Calculated properties

[MACE-MPA-0 (machine-learned potential)] MnRhCoSi in F-43m, -1% biaxial strain in the (001) plane: atomic volume = 12.3 Å³ per atom
[WC] MnFe5PtNi in Amm2: magnetic moment = 2.15 μB per atom
[HSE06+D3] ruthenium(VIII) oxide in I-42m: incompressibility = 9 GPa
[LAK] Os2Fe4GaSn in Amm2: mean density of states in a window of roughly ±0.2 eV centred on EF = 0.419 states/eV per atom, spin polarization near the Fermi level = -22.02 %, largest local spin magnetic moment μ_spin = 2.904 μB